Simulation summary

crystal	space group	system	theory	remark	result
low-k organosilicate glass (SiCOH) with a 1:1 CH3:Si ratio (Si22C22O33H66 supercell)	-	one Cl2 molecule, at the minimum-energy site of one simulation cell, centre 2.36 Å from the closest atom of the guest-free glass, closest contact Cl···H = 2.66 Å	rev-vdW-DF2 on r2SCAN+rVV10 geometries	not checked against measurements; the glass is a bond-switching model; for the intact gas, which may also react with the glass	solution energy (from the free gas, negative if bound) -0.49 eV
C	Fd-3m, No. 227	(B(C)–O(C)) defect complex, charge -2, spin 1/2, about C1 symmetry, nucleus: C with 4 C at 1.47 to 1.55 Å, 1.47 Å from the atom with the most spin, the higher in isotropic coupling's size of 2 such	hybrid DFT (HSE06)	-	principal ¹³C hyperfine value (smallest in size) -25.1 MHz; principal ¹³C hyperfine value (middle in size) -28.0 MHz; principal ¹³C hyperfine value (largest in size) -28.5 MHz; core-polarization part of the isotropic ¹³C hyperfine coupling 3.50 MHz